(11-20) Zr4InC2S surface [P-6m2], 5.0 Å thick film / WC (remark: doubtful: it includes the strain energy of another functional's geometry) / surface energy 2.33 J/m²
(110) RuPtZnAl surface [F-43m], 12.7 Å thick film / PBEsol / surface energy 2.17 J/m²
MgLaIrGe2 [I-4m2], (100) surface, 12.5 Å film / rev-vdW-DF2 (remark: doubtful: it includes the strain energy of another functional's geometry) / surface energy 1.36 J/m²
(001) MoNi3 surface [Pmmn], 13.2 Å thick film / r²SCAN / surface energy 2.90 J/m²
CaFeO3 [Pnma], (100) surface, 10.5 Å film / HSE06 (remark: doubtful: it includes the strain energy of another functional's geometry) / surface energy 0.74 J/m²
(001) ScFe4As2 surface [P42/mnm], 9.3 Å thick film / HSE06 (remark: doubtful: it includes the strain energy of another functional's geometry) / surface energy 1.00 J/m²
(001) YNiGeSi surface [Cmcm], 4.0 Å thick film / PBEsol / surface energy 1.55 J/m²
BaAu2GaGe [P4/nmm], (100) surface, 4.6 Å film / HSE06 (remark: doubtful: it includes the strain energy of another functional's geometry) / surface energy 0.63 J/m²
SrCuSn2 [Cmcm], (001) surface, 6.8 Å film / PBEsol / surface energy 0.82 J/m²
(001) Pd4Ag3 surface [I4/mmm], 14.0 Å thick film / PBEsol / surface energy 1.15 J/m²
(101) Mg3Au2In surface [P4/mmm], 9.4 Å thick film / r²SCAN / surface energy 0.96 J/m²
(11-20) Ti2InN MAX phase surface, 7.6 Å thick film / PBEsol / surface energy 2.03 J/m²